Computed values

monoclinic HgGaF4 in P2_1/c
functional: DFT (r2SCAN)
average volume per atom: 15 Å3/atom

Hg4TaCl6 in Cmcm
functional: r2SCAN+rVV10
volumetric mass density: 6.86 g/cm^3
ΔE vs. competing phases: -13 meV atom⁻¹
cohesive energy per atom: 2.79 eV/atom
electronic DOS g(E_F): 0.06 per eV per atom

orthorhombic KCuO in Cmcm
functional: a calculation of effective masses (r2SCAN on HSE06's structure, without spin-orbit coupling)
mean hole effective mass m_h*: 1.017 m₀
conduction-band density of states effective mass: 2.788 m₀
m*_e along the lightest axis: 0.905 m₀
heaviest principal electron mass: 2.904 m₀
energy separation to the next conduction band at the CBM: 1.09 eV
hole DOS mass: 9.64 m₀

orthorhombic NaBeBN2 in Fmmm
functional: r2SCAN, of the electrons alone, at long wavelengths
refractive index n: 1.921
birefringence: 0.364

Li2HgO2 in I4/mmm
functional: DFT (r2SCAN)
net magnetization: 0.0 μB per atom

Cs2LiAlCl6 in Fm-3m
functional: r2SCAN+rVV10
ω_max(Γ) without LO-TO splitting: 335 1/cm
wavenumber of the most intense Raman band in the 120–400 cm⁻¹ region: 293 1/cm
Raman scattering efficiency of the strongest peak in the 120–400 cm⁻¹ range: 50.8 10⁻⁹ per cm and steradian
combined scattering efficiency of all Raman peaks from 120 to 400 cm⁻¹ (longitudinal optical phonons omitted): 80.1 10⁻⁹ per cm and steradian
integrated intensity of the strongest Raman peak between 120 and 400 cm⁻¹ relative to the whole spectrum: 59 %

hexagonal Zr2TlN in P6_3/mmc
functional: phonons alone in r2SCAN, at 300 K
electron MFP at 300 K from r²SCAN: 5.2 nm

ScAlTe in P4/nmm
functional: r2SCAN+rVV10
average volume per atom: 23 Å3/atom